DFT results

Calculations on an O atom (bonded to 2 Si at 1.64 to 1.65 Å with an angle of 142°; 2.0 Å from the defect's centre; at the Si/SiO2 interface at the channel's upper face) at a Si dangling bond (backed by two Si and one O) with added F (charge 0; 0.2 Å into the amorphous SiO2 from the Si/SiO2 interface at the channel's upper face) in a stack of HfO2/N-incorporated SiO2 on (001) silicon with HSE06 hybrid DFT (remark: one small model of the interface) yield an intrinsic-atomic-orbital (IAO) charge of O (ground state) of -0.89 e.
With r²SCAN+rVV10, we obtain for Br-adsorbed W(110) (θ = 1.2 Br/nm², initially adsorbate-free surface) (0.85 nm² slab cell) (remark: this method missed its lab check on level shifts) a work function of 4.66 eV and a change in work function from the unmodified surface of -0.27 eV.
Calculations on a C vacancy with added 4 H near the interface of SiO2 on the polar faces of 4H-SiC (3.8 Å inside 4H-SiC from interface 1, SiO2/4H-SiC on the (0001) Si face) with r2SCAN meta-GGA (remark: one site in one model; shallow levels aren't counted) yield a stable charge with the Fermi level at the VBM of 4H-SiC of 2 e and a stable charge with the Fermi level at the CBM of 4H-SiC of 0.00 e.
With DD-PBE0 on HSE06 geometries, we obtain for the lanthanum–chlorine complex (La_Zr–Cl_O) in m-zirconia (charge -1, spin 1/2, on the O site with 3 Zr at a mean 2.09 Å, about C1 symmetry, nucleus: La with 6 O at 2.24 to 2.47 Å and 1 Cl at 2.78 Å, part of the defect, 3.66 Å from the atom with the most spin) (remark: hardly checked against measurements for such a metal; the isotropic part lacks core polarization) an isotropic ¹³⁹La hyperfine coupling a of -2.62 MHz and an axial ¹³⁹La hyperfine coupling b (A∥ = a + 2b) of 0.68 MHz.
Calculations on a Zn atom (bonded to 5 O; 2.41 Å from the defect) at interstitial H (charge +1; as a hydroxyl; nearest metals Ga at 2.4 Å, Zn at 2.4 Å, Zn at 2.7 Å, In at 3.0 Å and In at 3.2 Å) in a-In–Ga–Zn–O with cation ratio In:Ga:Zn = 3:1:1 with r2SCAN meta-GGA (remark: not checked against measurements; a learned potential made the glass; without the cell's charged background, about 0.2 eV higher per unit of positive charge; with the core hole its sign may differ) yield an initial-state Zn 1s binding-energy shift (relative to its element's mean in the defect-free film) of -0.11 eV and an initial-state Zn 1s binding-energy shift (relative to the same atom without the defect) of 0.24 eV.
Calculations on the gas-phase dissociative ionization e⁻ + IrCp(CO)(NCMe) → IrCp(NCMe) + CO⁺ + 2 e⁻ (NCMe: acetonitrile) with B2GP-PLYP-D3(BJ)//ωB97X-D3(BJ) (remark: not checked against measurements) yield a thermochemical threshold energy at 0 K of 15.88 eV.
Calculations on the formation of Mo5Si3(s) + 5 SiCl4(g) + 11 H2(g) + 5 H2O(g) from 5 MoOCl4(g) + 8 SiH4(g) with r²SCAN+rVV10//rev-vdW-DF2 (remark: this method missed its lab check, putting depositions too far uphill) yield an electronic reaction energy of -17.01 eV, a reaction free energy with each gas at 1 bar (200 °C) of -20.41 eV, a reaction free energy with each gas at 1 bar (300 °C) of -21.20 eV and a reaction free energy with each gas at 1 bar (400 °C) of -22.01 eV.
Calculations on the etch step CF3I(g) → CF2 (on 1 Ga) + F (on 1 Ga) + I (on 1 P) (CF3I breaking its C-I bond) on GaP(110) at zero adsorbate coverage (1.25 nm² slab cell) with rev-vdW-DF2//r²SCAN+rVV10 (remark: not checked against measurements) yield an activation barrier (from the adsorbed state) of 1.19 eV, a transition-state energy (relative to the separated reactants) of 0.61 eV, a reverse barrier of 1.01 eV and an overall barrier (largest rise from any state to a later one) of 1.19 eV.
Calculations on an F atom (bonded to W, and to Hf of the surface; one of 3 alike) of intact adsorbed WF6 on amorphous HfO2 with 6.7 F per nm² (coverage 0.84 per nm²) with r²SCAN on r²SCAN+rVV10 geometries (remark: one small patch, and a learned potential made the glass; the surface is metastable, as it has a lower form; a bond of the surface opens) yield a Bader charge of F (ground state) of -0.71 e, a Bader charge of F (with the core hole, counting its charge) of -0.01 e, an adsorbate's gain of Bader electrons with the core hole (which overstates the charge transfer) of 0.20 and a range of the initial-state F 1s shifts over the like atoms (highest less lowest) of 0.29 eV.
With GGA-PBEsol, we obtain for tantalum nitride in P-62m (ε phase, uniaxial tension along [0001], other stresses relaxed) (remark: the same calculation in r2SCAN missed its lab check; in r2SCAN an instability sets in before the peak) an ideal tensile strength (first peak of the true stress) of 78.5 GPa.
With r2SCAN meta-GGA, we obtain for (Si2O)≡Si• + H near the interface of Hf0.5Zr0.5O2/SiO2 on Si(001) (in the silicon, 0.6 Å away from interface 1 with SiO2, top (001) face) (remark: one site in one model; a lower structure may be missing; the same calculation in HSE06 missed its lab check) a passivation reaction energy (negative if exothermic) exchanging atoms with H2 molecules (Fermi level at mid-gap of Si) of -1.21 eV.
Calculations on a Ge vacancy near the interface of pseudomorphic Si on Si0.75Ge0.25(001) (2.1 Å into the Si0.75Ge0.25 from interface 1, at a site bonded to 4 Si) with HISS (remark: one site in one model; one charge is only metastable; the same calculation in HSE06 missed its lab check) yield a transition level above valence band of Si0.75Ge0.25 (+2/+1) of -0.07 eV.
With r2SCAN meta-GGA, we obtain for a Ga atom (bonded to 4 O at 1.82 to 1.89 Å) in a-In–Ga–Zn–O with cation ratio In:Ga:Zn = 1:3:6 (pristine, quenched model 8) (remark: such values missed their lab check; a learned potential made the glass) a quadrupole coupling C_Q of ⁷¹Ga of -9.4 MHz and a field-gradient asymmetry η of 0.53.
Calculations on an O atom (neighbours Zn at 1.89 Å (which has 4 O), Zn at 1.97 Å (4 O), Zn at 2.01 Å (4 O), Zn at 2.06 Å (5 O)) in amorphous Ga-Zn oxide (Ga:Zn = 1:5) (defect-free, quenched sample 1, 1 eV broadening, energy scale calibrated to ZnO's measured peak) with r²SCAN with a full core hole (remark: such values missed their lab check; a learned potential made the glass) yield an onset of the O K-edge absorption (where the cross-section reaches 0.25 Mb) of 532.03 eV, a centroid of the O K-edge absorption (over 528 to 548 eV) of 538.63 eV, a peak energy of the O K-edge absorption (1st of 3 peaks) of 533.9 eV, a peak energy of the O K-edge absorption (2nd of 3 peaks) of 535.9 eV and a peak energy of the O K-edge absorption (3rd of 3 peaks) of 546.3 eV.
Calculations on bond scission in cyclo[CH(SiI3)CHCHCHCH]* giving (Cp)* and SiI3* on the Si-terminated (210) facet of HfSi (cell edges b < c < a) with harmonic transition-state theory on RPBE//rev-vdW-DF2 (remark: an adsorbate has partly split; it probably has a faster way to split; further bonds break past the saddle) yield a log10 of the backward rate constant in s⁻¹ (300 °C, per site at unit coverages) of -5.1.
With GGA-PBEsol, we obtain for the band of the Al-O stretch of OH bonded to Al (mixed with the motion of the slab's own bonds; the higher in wavenumber of 2 such; one mode per cell) at the reacting site before the step O-H* + HfCl4 → O-HfCl3* + HCl on OH-terminated amorphous Al2O3 (7.2 OH nm⁻²) (1.1 nm² per periodic cell) (remark: such values missed their lab check in r2SCAN+rVV10; one small patch, and a learned potential made the glass; other bonds also changed, which the equation doesn't show) a harmonic wavenumber of 808 cm-1.
Calculations on α-Ga2O3 (R-3c) containing 2.6×10²¹ cm⁻³ substitutional Nb on Ga sites (6.25% site fraction) (without spin-orbit coupling, periodic arrangement of neutral dopant atoms, undoped bulk r2SCAN cell dimensions) with LAK on r²SCAN geometries (remark: not checked against measurements) yield a dopant scattering potential for electrons (rms matrix element times cell volume, between states 0.86 Å⁻¹ apart and 1.91 eV from the band edge) of 17 eV Å³.
Calculations on splitting of AlH3(N(CH3)3)* into AlH3* and N(CH3)3* on the Ru(0001) surface precovered with 11.8 F per nm² (slab cell with a surface area of 1.02 nm²) with optB88-vdW//rev-vdW-DF2 (remark: the same calculation in rev-vdW-DF2 missed its lab check on clean surfaces' barriers; any barrier to entering the layer is left out; only an estimate, as no saddle converged) yield an energy of the transition state relative to the gas-phase reactant of -1.49 eV.
With BEEF-vdW on rev-vdW-DF2 geometries, we obtain for an ordered monolayer of the sulfonic acid C12H26O3S (R-SO3H → RSO3* + ½ H2, R = dodecyl) on bare Ir(111) (4.49 molecules per nm², 2 per cell) (remark: not checked against measurements; a thicker slab probably binds a little more strongly) a reaction energy per molecule (from the uncoated surface and the gas, negative if favourable) of -1.27 eV.
With r2SCAN meta-GGA, we obtain for a freestanding (100) thin film (t = 1.18 nm) of Al1 Mo3 in Pm-3n (9-layer slab, Al/Mo-terminated on both sides) a relaxed interlayer spacing (layers 1 and 2 from the top) of 1.030 Å, a relaxed interlayer spacing (layers 2 and 3 from the top) of 1.363 Å and a relaxed interlayer spacing (layers 3 and 4 from the top) of 1.183 Å.
Calculations on a single Si adatom on clean RuAl(110) with transition-state theory on rev-vdW-DF2 (remark: the same calculation in r2SCAN+rVV10 missed its lab check on barriers) yield a rate per path of hopping in the easiest direction (25 °C) of 1.5e-08 s⁻¹, a rate per path of hopping in the easiest direction (100 °C) of 0.00023 s⁻¹, a rate per path of hopping in the easiest direction (250 °C) of 14 s⁻¹ and a rate per path of hopping in the easiest direction (400 °C) of 6200 s⁻¹.
With PBEsol on HSE06 geometries, we obtain for a vanadium substitutional on silicon in zinc-blende silicon carbide (3C polytype, charge -1, spin 1, about Td symmetry, nucleus: Si with 4 C at 1.89 Å, 5.34 Å from the atom with the most spin, mean of 12 alike) (remark: not a gapped ground state in this method; the isotropic part lacks core polarization) an isotropic ²⁹Si hyperfine coupling a of -0.42 MHz and an axial ²⁹Si hyperfine coupling b (A∥ = a + 2b) of -0.06 MHz.
With r²SCAN+rVV10, we obtain for one Ta atom on free-standing pristine monolayer 1H-WSe2, at 4% biaxial tension (at the transition state for passing through) a distance from the sheet's mid-plane of 3.52 Å, a Bader charge of Ta of 0.73 e, a shortest Ta-Se distance of 2.61 Å and a deformation energy of the sheet of 0.08 eV.
With PBE0-D3(BJ)//ωB97X-D3(BJ) (ωB97X-V for some structures), we obtain for the gas-phase ligand exchange Ru(Me-amd)2(CO)2 + SiH(CH3)3 → RuH(Me-amd)(CO)2 + Si(CH3)3(N(C(CH3)(NCH3))(CH3)) (Me-amd: N,N'-dimethylacetamidinate) (remark: not checked against measurements) a reaction enthalpy at 298 K of 11.7 kJ/mol.
Calculations on Sc- and H-doped o-ZrO2 (Pca2₁), Sc on 3.12% of cation sites and H on 1.56% of anion sites (stress-free, single Zr31ScO63H special quasirandom structure, collective polarization reversal through the Pbcm intermediate with oxygen crossing the cation planes) with HSE06 on r²SCAN+rVV10 geometries yield a theoretical band gap (at the transition state) of 5.55 eV.
Calculations on gaseous Mg(OH)(acac)⁺ (doublet, cation of: (acetylacetonato)(hydroxo)magnesium) with ωB97X-D3(BJ) yield a zero-point energy of 3.384 eV.
Calculations on an O atom (bonded to 2 In and 1 Ga; 3.53 Å from the defect) at an O vacancy (charge +2; the missing O was bonded to 1 In and 3 Zn; nearest metals Zn at 1.9 Å, Zn at 2.4 Å, Zn at 2.4 Å, In at 2.6 Å and Zn at 3.1 Å) in a-In–Ga–Zn–O with cation ratio In:Ga:Zn = 2:1:2 with r2SCAN meta-GGA (remark: such values missed their lab check; a learned potential made the glass) yield a quadrupole coupling C_Q of ¹⁷O of 5.21 MHz and a field-gradient asymmetry η of 0.56.
With HSE06-D3(BJ)//r²SCAN+rVV10, we obtain for the reaction Sn(C2H5)2* + F* + Zn(C2H5)2(g) → Sn(C2H5)3* + ZnF(C2H5)(g) at a top Sn atom (originally bonded to 5 O and 1 F) on fluorinated rutile SnO2(110) (9.3 F/nm²) (1.29 nm² slab cell) (remark: not checked against measurements; a state may be metastable; sensitive to the slab's thickness) a reaction energy of the ligand's uptake of 0.28 eV.
Calculations on the reaction Si-O + HBr → Si-Br + H-O of one molecule with one Si-O bond in vitreous La2Si2O7 (at one 1.68 Å bond between the attacked Si (bonded to 4 O) and the leaving O (bonded to 2 Si and 1 La, at 115° and 122° to the bond), selected for its low transition state) with rev-vdW-DF2 on r²SCAN+rVV10 geometries (remark: the same calculation in r2SCAN+rVV10 missed its lab check on reaction energies; a learned potential made the glass; other bonds change too; the search is unsure in glasses with a metal; the molecule splits at another bond first) yield a reaction energy (from the free gas and the empty glass, negative if favourable) of 0.84 eV.
Calculations on an O atom (bonded to 2 Ga and 1 Zn; 2.56 Å from the defect) at an O vacancy with one H 2.2 Å away (charge -1; as H on metal; the missing O was bonded to 2 Ga and 1 Zn; the metals nearest to the vacant site are Ga at 1.6 Å, Ga at 1.7 Å, Zn at 2.4 Å, Ga at 3.0 Å and Ga at 3.1 Å) in amorphous Ga-Zn oxide (Ga:Zn = 5:1) with HSE06 on r²SCAN geometries (remark: such values missed their lab check; a learned potential made the glass; metals trap two of the electrons; the sign means little, as η is near 1) yield a quadrupole coupling C_Q of ¹⁷O of 4.17 MHz.
With ωB97X-D3(BJ), we obtain for the formation of SiH2ClSiCl3 from SiHCl3 and SiHCl via gas-phase insertion a Hirshfeld charge on the Si at the reaction site in the product of 0.25 e.
Calculations on an O atom (bonded to 2 Ga and 2 Zn; 3.48 Å from the defect) at an O vacancy holding one H (charge -1; as H on metal; the missing O was bonded to 1 In, 1 Ga and 1 Zn; nearest metals Zn at 1.7 Å, Ga at 1.7 Å, In at 2.3 Å, In at 2.8 Å and Zn at 3.2 Å) in a-In–Ga–Zn–O with cation ratio In:Ga:Zn = 2:1:3 with LAK on r²SCAN geometries (remark: such values missed their lab check; a learned potential made the glass; it may ionize in a larger cell; metals trap two of the electrons, and in HSE06 such forms are almost never as stable as charge +1) yield a quadrupole coupling C_Q of ¹⁷O of -2.81 MHz.